{"formula": "SiF₄ adsorbed on the Si-terminated C54 TiSi₂(111) surface", "xc": "rev-vdW-DF2", "change in zero-point vibrational energy (ZPVE) upon adsorption [eV]": 0.02, "net atoms-in-molecules (AIM) charge of the adsorbate [e]": -0.05, "Δφ on adsorption at 1.36 nm² per adsorbate [eV]": -0.01, "highest-frequency harmonic mode of the adsorbate [cm-1]": 982}